DFT results

## ordered Mg4Ag3Al0.5Ga0.5 (space group I4/mmm)
DFT (LDA) results
density of electronic states g(E) within roughly 0.4 eV on either side of the Fermi level: 0.305 states/eV per atom

## Ti5Co2 (space group C2/c), at 15 GPa
WC results
remark: doubtful: the average over energy may be far from the value at the Fermi level itself, and can even change the other way
density of electronic states g(E) within roughly 0.4 eV on either side of the Fermi level: 1.068 states/eV per atom

## FeCo3Pd (space group P-1), +0.5% uniaxial strain along [010]
DFT-r2SCAN results
density of electronic states g(E) within roughly 0.4 eV on either side of the Fermi level: 0.794 states/eV per atom
spin polarization near the Fermi level: -68.59 %
largest on-site spin moment: 2.971 μ_B

## BaCeAuTe3 (space group Cmcm)
TASK results
density of electronic states g(E) within roughly 0.4 eV on either side of the Fermi level: 0.523 states/eV per atom
spin polarization near the Fermi level: 99.85 %
largest on-site spin moment: 1.033 μ_B

## manganese mononitride (MnN) (space group I4/mmm), (001) in-plane biaxial strain of +2%
PBEsol+SOC results
density of electronic states g(E) within roughly 0.4 eV on either side of the Fermi level: 0.496 states/eV per atom
largest on-site spin moment: 2.981 μ_B
maximum absolute local orbital moment: 0.003 μ_B
lab value: unstrained MnN (θ, tetragonally distorted rocksalt, I4/mmm): ordered moment = 3.3 μB (for Mn, 298 K, neutron powder diffraction)

## GaFe (space group Pm-3m)
DFT (LDA) results
density of electronic states g(E) within roughly 0.4 eV on either side of the Fermi level: 1.111 states/eV per atom
spin polarization near the Fermi level: -50.03 %
largest on-site spin moment: 0.629 μ_B

## HfTi2PdNi3P4 (space group Pm), pressure: 6 GPa
DFT-HSE06 results
density of electronic states g(E) within roughly 0.4 eV on either side of the Fermi level: 0.166 states/eV per atom

## pyrochlore Lu2V2O7 (space group Fd-3m), spin polarisation off
vdW-DF results
density of electronic states g(E) within roughly 0.4 eV on either side of the Fermi level: 0.881 states/eV per atom

## SrCa2Cr3Ni3P6 (space group F222), pressure: 9 GPa
mTASK results
density of electronic states g(E) within roughly 0.4 eV on either side of the Fermi level: 0.456 states/eV per atom

## MgTi2O4 (space group Fd-3m), +2.4% [111] uniaxial strain
GFN1-xTB (tight binding) results
density of electronic states g(E) within roughly 0.4 eV on either side of the Fermi level: 1.122 states/eV per atom
energy relative to the unstrained structure: 2.568 meV atom⁻¹
uniaxial stress (tension positive): 3.707 GPa

## SrMnNiGe2 (space group F222), F222 order
r2SCAN+rVV10 results
density of electronic states g(E) within roughly 0.4 eV on either side of the Fermi level: 0.518 states/eV per atom
spin polarization near the Fermi level: 7.28 %
largest on-site spin moment: 3.846 μ_B
energy relative to the I-4m2 ordering: 18.30 meV atom⁻¹

## C8H6P2O2Te4 (space group P-1), at 1.5 GPa
r2SCAN+D3(BJ)+SOC results
density of electronic states g(E) within roughly 0.4 eV on either side of the Fermi level: 0.099 states/eV per atom

## BaLa5Se8 (space group I-4), on the lattice of BaLa5S8
DFT (LDA) results
density of electronic states g(E) within roughly 0.4 eV on either side of the Fermi level: 0.537 states/eV per atom

## Ti3Se5 (space group C2/c)
TM results
density of electronic states g(E) within roughly 0.4 eV on either side of the Fermi level: 0.689 states/eV per atom

## PtNi4 (space group I4/mmm), ferromagnetic order
DFT-r2SCAN results
density of electronic states g(E) within roughly 0.4 eV on either side of the Fermi level: 1.189 states/eV per atom
spin polarization near the Fermi level: -71.27 %
largest on-site spin moment: 0.824 μ_B

## VFe4AlSi2 (space group R3m), -0.8% [0001] uniaxial strain
DFT-PBEsol results
density of electronic states g(E) within roughly 0.4 eV on either side of the Fermi level: 0.497 states/eV per atom
energy relative to the unstrained structure: 0.814 meV atom⁻¹
uniaxial stress (tension positive): -3.023 GPa

## Sn2Si6C7Ge (space group R3m)
TASK results
density of electronic states g(E) within roughly 0.4 eV on either side of the Fermi level: 0.079 states/eV per atom

## ordered Sr2Ag3Al0.5Ga0.5 (space group Fmm2)
DFT-HSE06 results
density of electronic states g(E) within roughly 0.4 eV on either side of the Fermi level: 0.485 states/eV per atom

## Ta8CP3 (space group P422)
DFT (LDA) results
density of electronic states g(E) within roughly 0.4 eV on either side of the Fermi level: 0.565 states/eV per atom

## Fe2CoNiGe8 (space group Immm), (010) in-plane biaxial strain of +0.8%
DFT-PBEsol results
density of electronic states g(E) within roughly 0.4 eV on either side of the Fermi level: 0.395 states/eV per atom
spin polarization near the Fermi level: 21.25 %
largest on-site spin moment: 0.654 μ_B
energy relative to the unstrained structure: 2.026 meV atom⁻¹
average in-plane stress (σ_xx + σ_yy)/2 (tensile > 0): 2.372 GPa

## WCo4NiSi9 (space group R3m), -3.6% [1-100] uniaxial strain
TM results
density of electronic states g(E) within roughly 0.4 eV on either side of the Fermi level: 0.339 states/eV per atom

## Sc3TiPd12 (space group P-3m1)
HSE03 results
density of electronic states g(E) within roughly 0.4 eV on either side of the Fermi level: 0.452 states/eV per atom

## CaMg5InGa (space group C2/c)
DFT-HSE06 results
density of electronic states g(E) within roughly 0.4 eV on either side of the Fermi level: 0.292 states/eV per atom

## Mo3Al2C (space group P4_132), (110) in-plane biaxial strain of -1.5%
TM results
density of electronic states g(E) within roughly 0.4 eV on either side of the Fermi level: 0.643 states/eV per atom

## MnFeCo3Ni2Pd (space group C2/m)
DFT-HSE06 results
density of electronic states g(E) within roughly 0.4 eV on either side of the Fermi level: 0.232 states/eV per atom
spin polarization near the Fermi level: -16.48 %
largest on-site spin moment: 3.983 μ_B

## Ba3SrRh2O9 (space group P-3m1)
DFT-PBEsol results
density of electronic states g(E) within roughly 0.4 eV on either side of the Fermi level: 0.483 states/eV per atom
spin polarization near the Fermi level: -38.98 %
largest on-site spin moment: 0.844 μ_B

## In4SbAs3Ge4S4 (space group R3m), cell parameters taken from In4SbAs3Sn4S4
DFT-HSE06 results
density of electronic states g(E) within roughly 0.4 eV on either side of the Fermi level: 0.066 states/eV per atom

## Fe8Co3Pt2Ni3 (space group Amm2), (100) in-plane biaxial strain of -1.6%
DFT-PBEsol results
density of electronic states g(E) within roughly 0.4 eV on either side of the Fermi level: 1.050 states/eV per atom
spin polarization near the Fermi level: -31.68 %
largest on-site spin moment: 2.646 μ_B
energy relative to the unstrained structure: 6.813 meV atom⁻¹
average in-plane stress (σ_xx + σ_yy)/2 (tensile > 0): -6.204 GPa

## Hf4Ag3Au5 (space group I4mm)
MS0 results
density of electronic states g(E) within roughly 0.4 eV on either side of the Fermi level: 0.381 states/eV per atom

## Sn13C (space group I-4m2), pressure: 1 GPa
DFT-PBEsol results
density of electronic states g(E) within roughly 0.4 eV on either side of the Fermi level: 0.213 states/eV per atom

## Cr2Cu2SbS6 (space group C2/m), 120° spiral magnetic order
DFT (LDA) results
density of electronic states g(E) within roughly 0.4 eV on either side of the Fermi level: 0.238 states/eV per atom
largest on-site spin moment: 2.517 μ_B
total energy with respect to the solution started from parallel spins: 136.4 meV per Cr atom

## ZrMn2Zn3 (space group P4/mmm), -1% biaxial strain in the (001) plane
DFT-r2SCAN results
density of electronic states g(E) within roughly 0.4 eV on either side of the Fermi level: 0.495 states/eV per atom
largest on-site spin moment: 3.889 μ_B
energy relative to the unstrained structure: 0.871 meV atom⁻¹
average in-plane stress (σ_xx + σ_yy)/2 (tensile > 0): -0.949 GPa